Calculated properties

Within DFT (PBE), cubic SrRuO3 (Pm-3m) is found to have an a-axis length of 3.963 Å, a crystal density of 6.312 g/cm^3 and an avg. NN distance rNN of 2.146 Å. When SrRuO3 (orthorhombic, Pnma) is measured, the density is 6.484 g/cm³.
Within DFT (PBEsol), MgS (P6₃mc, #186) is found to have an a-axis length of 4.003 Å, a unit-cell edge length c of 26.02 Å, a crystal density of 2.074 g/cm^3, an avg. NN distance rNN of 2.446 Å, a min. Mg–1NN distance of 2.443 Å and a distance from magnesium to the furthest atom in its first coordination sphere of 2.451 Å. Experiment gives MgS (cubic, Fm-3m) a density of 2.68 g/cm³ (theoretical density).
Within r2SCAN meta-GGA, Bi₂ScAlO₆ (P4/mmm, #123) (at a pressure of 4 GPa) is found to have an a-axis length of 3.906 Å, a unit-cell edge length c of 7.670 Å, a crystal density of 8.313 g/cm^3, an avg. NN distance rNN of 2.051 Å, a min. Bi–1NN distance of 2.689 Å and a distance from bismuth to the furthest atom in its first coordination sphere of 2.786 Å.
Within DFT (PBE), HfSi₃O₈ (C2, #5) (+0.8% [001] uniaxial strain) is found to have an a-axis length of 7.548 Å, a unit-cell edge length b of 7.659 Å, a unit-cell edge length c of 7.665 Å, a crystal density of 2.929 g/cm^3, an avg. NN distance rNN of 1.653 Å and a min. Hf–1NN distance of 1.935 Å.
GeSi₃C₃Sn (Cm, #8) ((001)-plane biaxial strain: +2.25%) was studied in r2SCAN meta-GGA, where its a-axis length equals 13.02 Å, its unit-cell edge length b equals 3.431 Å, its unit-cell edge length c equals 5.908 Å, its crystal density equals 4.458 g/cm^3, its avg. NN distance rNN equals 1.990 Å and its min. Si–1NN distance equals 1.887 Å.
HfVO₄ (Pc, #7) (ferromagnetically ordered) was studied in DFT (PBEsol), where its a-axis length equals 4.893 Å, its unit-cell edge length b equals 4.857 Å, its unit-cell edge length c equals 5.298 Å, its crystal density equals 7.790 g/cm^3, its avg. NN distance rNN equals 1.895 Å and its angle between the a and c axes of the conventional cell equals 96.52 deg.
R-phase BiFeO₃ (at a pressure of 4 GPa) was studied in r2SCAN meta-GGA, where its a-axis length equals 5.534 Å, its unit-cell edge length c equals 13.60 Å, its crystal density equals 8.642 g/cm^3, its avg. NN distance rNN equals 2.012 Å, its min. Bi–1NN distance equals 2.304 Å and its distance from bismuth to the furthest atom in its first coordination sphere equals 2.447 Å. In the lab, BiFeO3 (rhombohedral R3c) at ambient pressure shows a density of 8.33 g/cm³ (powder, X-ray density, XRD Rietveld). In the lab, BiFeO3 (rhombohedral perovskite, R3c) at ambient pressure shows a = 5.574, c = 13.858 Å (powder, calcined at 860 C, multiphase sample, XRD Rietveld).
HfSiO4 (I41md) (at 20 GPa) was studied in r2SCAN meta-GGA, where its a-axis length equals 6.199 Å, its unit-cell edge length c equals 5.885 Å, its crystal density equals 7.946 g/cm^3, its avg. NN distance rNN equals 1.771 Å, its min. Si–1NN distance equals 1.697 Å and its distance from silicon to the furthest atom in its first coordination sphere equals 1.894 Å. In the lab, HfSiO4 (hafnon, zircon type, I41/amd) at ambient pressure shows a density of 6.976 g/cm³ (from X-ray cell).
Within r2SCAN meta-GGA, Sr₂HfTiO₆ (Amm2, #38) ((001)-plane biaxial strain: +3%) is found to have an a-axis length of 8.190 Å, a unit-cell edge length b of 5.896 Å, a unit-cell edge length c of 5.650 Å, a crystal density of 6.057 g/cm^3, an avg. NN distance rNN of 2.094 Å and a distance from titanium to the furthest atom in its first coordination sphere of 1.974 Å.
cubic PbVO₃ was studied in DFT (PBEsol), where its a-axis length equals 3.848 Å, its crystal density equals 8.919 g/cm^3 and its avg. NN distance rNN equals 2.084 Å.
Within DFT (PBE), Mg₂MnCo (P6₃cm, #185) is found to have an a-axis length of 7.577 Å and a unit-cell edge length c of 7.768 Å.
Within rVV10, Ge₂C₃ (R3m, #160) ((0001)-plane biaxial strain: -2%) is found to have an a-axis length of 2.865 Å, a unit-cell edge length c of 47.54 Å, a crystal density of 5.346 g/cm^3, an avg. NN distance rNN of 1.797 Å, a min. Ge–1NN distance of 1.861 Å and a distance from germanium to the furthest atom in its first coordination sphere of 2.551 Å.
HfZrRe₂Si₂ (Amm2, #38) (-1.5% [100] uniaxial strain) was studied in DFT (PBE), where its a-axis length equals 6.733 Å, its unit-cell edge length b equals 12.14 Å, its unit-cell edge length c equals 7.009 Å, its crystal density equals 12.14 g/cm^3, its avg. NN distance rNN equals 2.588 Å and its min. Zr–1NN distance equals 2.716 Å.
MgCdZn2O4 (Pm) was studied in DFT (PBEsol), where its a-axis length equals 5.349 Å, its unit-cell edge length b equals 3.316 Å, its unit-cell edge length c equals 5.805 Å, its crystal density equals 5.345 g/cm^3, its avg. NN distance rNN equals 1.994 Å and its angle between the a and c axes of the conventional cell equals 90.25 deg.
Within r2SCAN meta-GGA, Ag₃VO₄ (P-1, #2) ((001)-plane biaxial strain: +1%) is found to have an a-axis length of 5.036 Å, a unit-cell edge length b of 5.677 Å, a unit-cell edge length c of 9.474 Å, a crystal density of 6.241 g/cm^3, an avg. NN distance rNN of 1.914 Å and a min. Ag–1NN distance of 2.154 Å.
ZrTiI₈ (C2, #5) was studied in r2SCAN+D3(BJ), where its a-axis length equals 13.53 Å, its unit-cell edge length b equals 8.277 Å, its unit-cell edge length c equals 7.021 Å, its crystal density equals 4.874 g/cm^3, its avg. NN distance rNN equals 2.717 Å and its angle between the a and c axes of the conventional cell equals 90.48 deg.